{"formula": "InGa6N5As2", "sg": "R3m", "xc": "PET-MAD-S 1.6 (machine-learned potential)", "remark": "without LO-TO splitting", "highest phonon wavenumber at q = 0 (without LO–TO splitting) [cm-1]": 718}
{"formula": "ordered KMgP₀.₅Sb₀.₅", "sg": "P4mm", "xc": "r²SCAN", "calculated bandgap energy [eV]": 1.66}